First-principles data

| Crystal | Space group | Functional | Result |
|---|---|---|---|
| Cs3Rb(SeO3)2 | P-3m1 | r2SCAN+rVV10 | DOS effective mass md* of the conduction band 4.7 m0; effective density of states in the conduction band at 300 K 2.5e+20 cm⁻³; spacing of the two lowest CBs 0.00 eV; hole eff. mass 4.7 m0; effective hole mass for density of states calculations 9.9 m0; valence band effective density of states Nv at 300 K 7.8e+20 cm⁻³ |
| KRhTeO6 | P312 | r²SCAN | ΔEf -1.12 eV/atom |
| Pd6Cu5Te | Immm | r²SCAN | Pd 4d electron count per atom (filled states) 9.4; band center ε_4d − EF of occupied Pd states -2.98 eV; Cu 3d electron count per atom (filled states) 9.8; band center ε_3d − EF of occupied Cu states -2.26 eV; Te 5s electron count per atom (filled states) 1.7; band center ε_5s − EF of occupied Te states -12.83 eV |
| VMo2 | I4/mmm | r²SCAN | DOS at EF 0.48 per eV per atom |